* CuAu-type In0.5Ga0.5As, 4.5 GPa: PET-MAD-S 1.6 (machine-learned potential) lowest zone-center optical phonon frequency (negative if imaginary) 58.51 cm⁻¹
* ordered GaSe0.5S0.5 (P-6m2, #187): PBE+D3 E_f -0.65 eV per atom
* CdCl2-type nickel chloride (R-3m, #166): vdW-DF-cx magnetic moment 0.67 μB/atom
* ordered InP0.5Sb0.5 (P-4m2, #115): DFT-PBE (remark: without LO-TO splitting) ω_max(Γ) 265 cm⁻¹
* V9Ru2Ni2Ge (I4/mcm, #140): DFT-PBE atomic volume 13.3 Å3/atom
* Al6PAs5 (Pm, #6): DFT-r2SCAN electron band mass 0.31 m_e
* ScB2N3 (C2/m, #12), fixed AlB2N3 cell: DFT (LDA) computed Eg 1.27 eV
* ordered Cd0.6Hg0.4S0.6Se0.4 (R3m, #160): PET-MAD-S 1.6+D3(BJ) (machine-learned potential) atomic volume 26.6 Å3/atom